{"compound": "Fe3Ni4Pd", "space_group": "Cmmm", "method": "RPA@PBEsol", "remark": "doubtful: it includes the strain energy of another functional's geometry", "energy of mixing from Fe3Pd5 and Fe3Ni5 in the Cmmm structure [meV/atom]": 22.67}
{"compound": "Fe3Ni2Pd3", "space_group": "Cmmm", "method": "LAK", "remark": "doubtful: it includes the strain energy of another functional's geometry", "energy of mixing from Fe3Pd5 and Fe3Ni5 in the Cmmm structure [meV/atom]": 32.32}